First-principles data

A nanosheet of monoclinic MoSeTe [Pm] (layer count 2) was studied in PBE+D3(BJ), where its density of states within about 0.2 eV of the Fermi level equals 0.252 states/eV per atom. Within LDA, the (11-20) trigonal B₄N₃P surface [P3m1] (4.0 Å thin film) (remark: doubtful: it includes the strain energy of another functional's geometry) is found to have a surface energy of 1.4 J/m2. Sn_As in aluminium arsenide (AlAs) (site fraction 1/16) was studied in r²SCAN, where its lattice constant a equals 5.712 Å, its mean distance from the doped site to its 4 nearest neighbours equals 2.605 Å and its change in volume per atom equals 1.846 %. monoclinic niobium tungsten sulfide (NbWS₄) [C2/m] was studied in PBE+D3(BJ), where its computed band gap equals 0.0 eV. A (001) slab of orthorhombic palladium monosilicide (PdSi) [Pmmn] (20.0 Å thin film) was studied in vdW-DF (remark: doubtful: it includes the strain energy of another functional's geometry), where its surface energy equals 0.9 J/m2. Within r²SCAN+rVV10, a sheet of SnPb3O4 [I4mm] (2 layers) is found to have a cleavage energy of 0.5 J/m2. The (110) surface of Cs2MoTlF6 [Fm-3m] (6.8 Å film) was studied in GGA-PBE, where its largest spin moment on one atom equals 1.625 μB. monoclinic Bi₈O₈Te₃Se [C2/m] was studied in GGA-PBEsol (remark: doubtful), where its shear modulus (Hill average) equals 34.11 GPa, its Young's modulus (Hill average) equals 89.84 GPa, its Poisson's ratio (Hill average) equals 0.317, its longitudinal speed of sound in a polycrystal equals 3.632 km/s, its transverse speed of sound in a polycrystal equals 1.881 km/s and its elastic Debye temperature equals 233.0 K. the (010) β-platinous iodide surface [P2₁/c] (12.8 Å thin film) was studied in GGA-PBEsol, where its computed band gap equals 0.5 eV. Within GGA-PBE, monoclinic cadmium zinc aluminum oxide (CdZnAl₄O₈) [C2/m] is found to have a mean distance from Al to its 4 nearest neighbours of 1.894 Å. Within GGA-PBE, a (11-20) slab of rhombohedral magnesium indium aluminum oxide (MgInAlO₄) [R3m] (8.2 Å thin film) is found to have an ionization energy of 5.6 eV. the (001) rock salt scandium monobismuthide surface (9.0 Å thin film) was studied in GGA-PBE, where its work function equals 4.0 eV.